DFT results

orthorhombic Si$_4$C$_3$Ge (space group #38) by PBE+D3(BJ) → volume 12.5 Å3/atom